Simulation summary

At the DFT-r2SCAN level, the (110) surface of ScTiO in P4/nmm shows a r²SCAN adsorption energy E_ads of molecularly adsorbed NH3 of -1.04 eV.
At the DFT-r2SCAN level, the (101) surface plane of FeB-type YNi (nonmagnetic calculation) shows a surface formation energy of 1.2 J m-2.
According to the study of adsorption in HSE06+D4 (starting from r²SCAN's structures), the (201) surface of Zr3S4 in Cmmm has a H* adsorption energy ΔE_ads (hybrid DFT, HSE06+D4) of -0.13 eV, a ΔE_ads(OH) at the HSE06-D4 level of -1.42 eV and a HSE06+D4 adsorption energy difference ΔE_H* − ΔE_OH* of 1.28 eV.
According to r²SCAN+rVV10, the (101) surface plane of β-dimolybdenum nitride has a surface formation energy of 2.7 J m-2.